Computed values

crystal	symmetry	theory	first-shell P bond distance (max.) [angstrom]
orthorhombic ordered SrRu₂SiAs₀.₅P₀.₅	Amm2, #38	r²SCAN	2.308